Computed values

## GdInS2 in R-3m
HSE06 results
largest single-site spin moment (m<sub>max</sub>): 6.867 μ_B

## W<sub>2</sub>MoVO<sub>8</sub> (100) in Cmm2, d<sub>slab</sub> = 10.2 Å
r2SCAN results
remark: doubtful
VBM depth below vacuum: 4.5 eV

## BaNiO3 in P63mc
HSE06 results
computed widest gap in the density of states around E<sub>F</sub>: 3.224 eV
computed highest occupied to lowest unoccupied eigenvalue gap: 3.224 eV

## PbSn2S2Se in Cmc21, (100) surface, 11.3 Å film
PBEsol results
electron affinity χ: 3.7 eV

## RbAuSeS<sub>2</sub> in C2/c
sX-LDA results
computed band-gap energy: 2.0 eV

## Ca<sub>5</sub>Pd<sub>2</sub>Ge in Fmmm, neutral missing palladium atom (VPd) (site 2 of 2), 32-site supercell, all Δμ = 0 relative to the elemental phases
r2SCAN results
remark: doubtful: a label or description may not fit the structure that was computed
formation enthalpy: 1.8 eV

## Sc2Ni3Zn in P63/mmc, (10-10) surface, 8.6 Å film
PBEsol results
E<sub>surf</sub>: 1.9 J/m2

## Ti<sub>3</sub>W<sub>4</sub>, slab model of the (0001) surface, thickness ≈ 13 Å, indexed as {111} in the underlying cubic cell
MS-PBEl results
WF: 4.5 eV